DFT results

compound & symmetry & case & method & remark & result \\
\hline
tetragonal rutile tin(IV) oxide & - & Rh_Sn, charge 0, spin 1/2, about D2h symmetry & HSE06 & - & spin population summed over all O atoms 0.29 electrons; spin population summed over all Rh atoms 0.72 electrons; spin population summed over all Sn atoms -0.01 electrons \\
cubic yttrium sesquioxide & Ia-3 & Zn_Y, charge state 0, total spin 1/2, Y site with CN = 6 (avg. Y–O 2.28 Å), point group ≈ C1 & PBEsol on HSE06 geometries & a lower, rearranged state exists & spin population summed over all O atoms 1.02 electrons; spin population summed over all Y atoms -0.02 electrons; spin population summed over all Zn atoms 0.00 electrons \\
monoclinic zirconium(IV) oxide & P2_1/c & Rh_Zr, defect charge +2, electron spin 3/2, point symmetry ~C1 & PBEsol on HSE06 geometries & a lower, rearranged state exists & spin population summed over all O atoms 1.88 electrons; spin population summed over all Rh atoms 1.12 electrons; spin population summed over all Zr atoms 0.00 electrons \\
rutile TiO2 & P42/mnm & Tc on Ti's site, charge +1, spin 1, about C2 symmetry & r2SCAN on HSE06 geometries & - & spin population summed over all O atoms 0.36 electrons; spin population summed over all Tc atoms 1.49 electrons; spin population summed over all Ti atoms 0.15 electrons \\
zirconium(IV) silicate & I4_1/amd & Y_Zr, defect charge 0, electron spin 1/2, point symmetry ~C1 & r2SCAN on HSE06 geometries & the defect's images may have set the spin's place & spin population summed over all O atoms 1.04 electrons; spin population summed over all Si atoms -0.01 electrons; spin population summed over all Y atoms 0.00 electrons; spin population summed over all Zr atoms -0.02 electrons \\
α-quartz silicon(IV) oxide & P3_221 & (S_O + Sn_Si) complex, defect charge -1, electron spin 1/2, point symmetry ~C1 & HSE06 & - & spin population summed over all O atoms 0.31 electrons; spin population summed over all S atoms 0.28 electrons; spin population summed over all Si atoms 0.01 electrons; spin population summed over all Sn atoms 0.40 electrons \\